Calculated properties

* Cs2SrSn2S4 in C2/m, monoclinic: DFT-HSE06 density ρ 4.036 g cm⁻³, average nearest-neighbor distance 2.793 angstrom, cell length a 18.16 angstrom, lattice parameter b 4.159 angstrom, c 8.820 angstrom, conventional-cell β 117.3 deg
* LaYW2N6 in Amm2, orthorhombic: DD-PBE0 calculated electronic band gap 2.08 eV
* RhNiCuAl3 in Amm2, orthorhombic: DFT-PBEsol formation enthalpy -0.50 eV/atom
* Zr3V2NbN6 in P3m1: MACE-MPA-0 (machine-learned potential) elastic stiffness constant C44 123.0 GPa, Voigt-Reuss-Hill Poisson ratio ν_VRH 0.314, polycrystalline longitudinal sound velocity 7.328 km/s, polycrystalline transverse sound velocity 3.817 km/s, θD^el 574.0 K
* ZnPt2In in Pmm2, orthorhombic, +1% biaxial strain in the (010) plane: rMS-RPBEl cell volume per atom 16.1 Å³/atom
* NaSrP in P-62m: PET-OMAD-S (machine-learned potential) compression modulus 38 GPa
* Ta2Ni3Ir in R-3m, rhombohedral: DFT-PBEsol compression modulus 271 GPa
* Hf2Zr2TiCrN6 in C2, monoclinic: r2SCAN+SOC (remark: not the ground state) mean density of states in a window of roughly ±0.4 eV centred on EF 0.345 states/eV per atom, largest local spin magnetic moment μ_spin 2.563 μ_B, magnitude of the largest atomic orbital magnetic moment 0.019 μ_B